Computed values

Crystal, Symmetry, Case, expt., Functional, Remark, Electron affinity (EA) [eV]
(11-20)-oriented SiPb surface, P6_3mc, slab thickness = 8.8 Å, -, LDA, -, 4.49
Cr2F3Cl3, R3, "2D form, 1L", -, LDA+U, doubtful, 5.03
aluminum phosphate (AlPO4), I-4, "(100) surface, slab thickness = 10.1 Å", -, HSE06@PBE, -, 3.98
(11-20)-oriented Cs2FI surface, R-3m, slab thickness = 9.6 Å, -, GGA-PBEsol, -, 0.94
(001)-oriented InScAl2O6 surface, P2_1/c, slab thickness = 5.1 Å, -, GGA-PBE, -, 4.28
zirconium diselenide (ZrSe2), -, 2D form, -, HSE, -, 4.96
lutetium tantalate (LuTaO4), P2/c, "(001) surface, slab thickness = 7.9 Å", -, GGA-PBE, -, 3.15
CrBr3, R-3, "sheet, 2 layers", -, HSE, -, 4.56
Li2TaSbO6, R-3, "(11-20) surface, 5.2 Å film", -, r²SCAN, -, 3.59
magnesium silicon nitride (MgSiN2), P3m1, "(11-20) surface, slab thickness = 10.8 Å", -, GGA-PBEsol, -, 2.93
(100)-oriented ordered Ga0.2Al0.8P surface, I-4m2, slab thickness = 7.8 Å, -, BLYP+D3, -, 3.76
moncheite (platinum ditelluride), -, "(10-10) surface, slab thickness = 3.5 Å", -, GGA-PBEsol, -, 4.28
o-silicon phosphide, -, "2D form, 1L", -, r²SCAN+D3(BJ), -, 3.88
zinc-blende AlAs, F-43m, "(110) surface, 10.1 Å film", AlAs (F-43m): electron affinity 3.5 eV (approximate value), LAK, -, 4.27
diaspore (HAlO2), -, "(010) surface, slab thickness = 7.1 Å", -, PBE0@PBE, -, 1.87
Sn3SSe5, R3, "2D form, 1L", -, HSE06@PBE, doubtful, 5.08